Computed values

| formula | space group | case | functional | calculated lowest direct bandgap [eV] | expt. |
|---|---|---|---|---|---|
| zinc-blende AlP | F-43m | +1.6% biaxial strain in the (001) plane | HSE | 3.746 | unstrained AlP (F-43m): smallest direct gap = 3.6 eV (298 K, at zone centre) |